Simulation summary

Crystal  Case  Functional  Remark  Result
Mo_Rh in RhSi(011) (structure type MnP, Si termination, depth 0.5 Å)  lattice parameters b < a < c  rev-vdW-DF2  this method missed its lab check on pure metals  substitution energy (Mo taken from solid Mo, Rh returned to solid Rh) 2.21 eV; segregation energy (from the like site 3.3 Å deep, negative if this site is favored) 0.28 eV
Sn_Pt defect 4.6 Å below the Pt(111) surface  -  BEEF-vdW on rescaled rev-vdW-DF2 geometries  the same calculation in rev-vdW-DF2 missed its lab check on pure metals  substitution energy (Sn taken from solid α-Sn, Pt returned to solid Pt) -1.37 eV
substitutional Al at the Si site 3.3 Å below the Ni/Si-terminated NiSi(010) surface  lattice parameters b < a < c  RPBE on rescaled rev-vdW-DF2 geometries  the same calculation in rev-vdW-DF2 missed its lab check on pure metals; run without spin, though it may be magnetic  substitution energy (Al taken from solid Al, Si returned to solid Si) -0.11 eV; segregation energy (from the like site 5.0 Å deep, negative if this site is favored) -0.08 eV
Ti_Ir defect 2.2 Å below the Ir(111) surface  -  rev-vdW-DF2  this method missed its lab check on pure metals  substitution energy (Ti taken from solid Ti, Ir returned to solid Ir) -3.34 eV; segregation energy (from the like site 4.4 Å deep, negative if this site is favored) -0.64 eV
As in place of one Si atom in the top plane of the Si-terminated NbSi2(10-12) surface  -  BEEF-vdW on rescaled rev-vdW-DF2 geometries  the same calculation in rev-vdW-DF2 missed its lab check on pure metals  substitution energy (As taken from gaseous AsH3 minus 3/2 H2, Si returned to solid Si) -1.55 eV; segregation energy (from the like site 4.1 Å deep, negative if this site is favored) -1.21 eV
Hf substituting for one Al atom in the top layer of Al/Ni-terminated NiAl(110)  -  RPBE on rescaled rev-vdW-DF2 geometries  the same calculation in rev-vdW-DF2 missed its lab check on pure metals  substitution energy (Hf taken from solid Hf, Al returned to solid Al) 0.28 eV; segregation energy (from the like site 4.2 Å deep, negative if this site is favored) -0.46 eV
Al in place of one Si atom in the top plane of the Co/Si-terminated CoSi(100) surface  -  r²SCAN+rVV10 on rescaled rev-vdW-DF2 geometries  the same calculation in rev-vdW-DF2 missed its lab check on pure metals; the slab may have a lower magnetic state; the clean slab may be magnetic  substitution energy (Al taken from solid Al, Si returned to solid Si) 0.23 eV
Cl_Mo defect 4.4 Å below the Mo(110) surface  -  r²SCAN+rVV10 on rescaled rev-vdW-DF2 geometries  the same calculation in rev-vdW-DF2 missed its lab check on pure metals  substitution energy (Cl taken from gaseous HCl minus ½ H2, Mo returned to solid Mo) 3.99 eV
Ta_Ru defect 0.7 Å below the Ru(10-10) surface  -  BEEF-vdW on rescaled rev-vdW-DF2 geometries  the same calculation in rev-vdW-DF2 missed its lab check on pure metals  substitution energy (Ta taken from solid Ta, Ru returned to solid Ru) -1.15 eV; segregation energy (from the like site 4.6 Å deep, negative if this site is favored) -0.36 eV
W in place of one Si atom 3.8 Å below the Co/Si-terminated CoSi2(110) surface  -  BEEF-vdW on rescaled rev-vdW-DF2 geometries  the same calculation in rev-vdW-DF2 missed its lab check on pure metals  substitution energy (W taken from solid W, Si returned to solid Si) 1.08 eV
Ag_Mo defect 3.1 Å beneath the Si-terminated surface of tetragonal MoSi2(112)  -  BEEF-vdW on rescaled rev-vdW-DF2 geometries  the same calculation in rev-vdW-DF2 missed its lab check on pure metals  substitution energy (Ag taken from solid Ag, Mo returned to solid Mo) 3.37 eV; segregation energy (from the like site 5.0 Å deep, negative if this site is favored) -0.55 eV
Si-terminated IrSi(011) with one Si atom in the surface plane replaced by N  lattice parameters b < a < c  RPBE on rescaled rev-vdW-DF2 geometries  the same calculation in rev-vdW-DF2 missed its lab check on pure metals  substitution energy (N taken from gaseous NH3 minus 3/2 H2, Si returned to solid Si) 3.87 eV; segregation energy (from the like site 4.5 Å deep, negative if this site is favored) -1.61 eV
P_Pd defect 1.9 Å below the Pd(100) surface  optimized geometry has P off its nominal site  rev-vdW-DF2  this method missed its lab check on pure metals  substitution energy (P taken from gaseous PH3 minus 3/2 H2, Pd returned to solid Pd) -1.62 eV; segregation energy (from the like site 3.9 Å deep, negative if this site is favored) -0.32 eV
Si-terminated Mo3Si(110) with one Si atom in the surface plane replaced by Ag  -  r²SCAN+rVV10 on rescaled rev-vdW-DF2 geometries  the same calculation in rev-vdW-DF2 missed its lab check on pure metals  substitution energy (Ag taken from solid Ag, Si returned to solid Si) 2.01 eV; segregation energy (from the like site 3.2 Å deep, negative if this site is favored) -0.73 eV
γ-TiAl(110) slab with one Cu-for-Al substitution 5.5 Å from its Al-terminated surface  Miller indices refer to the four-atom cell  r²SCAN+rVV10 on rescaled rev-vdW-DF2 geometries  the same calculation in rev-vdW-DF2 missed its lab check on pure metals; the slab may have a lower magnetic state  substitution energy (Cu taken from solid Cu, Al returned to solid Al) 0.86 eV
Ni in place of one Rh atom 0.7 Å below the stepped Rh(211) surface  -  rev-vdW-DF2  this method missed its lab check on pure metals  substitution energy (Ni taken from ferromagnetic solid Ni, Rh returned to solid Rh) 0.04 eV; segregation energy (from the like site 4.5 Å deep, negative if this site is favored) -0.18 eV